{"formula": "Ce2BaCs3S6", "sg": "C2/m", "xc": "r²SCAN+rVV10", "magnetic moment [μB/atom]": 0.08}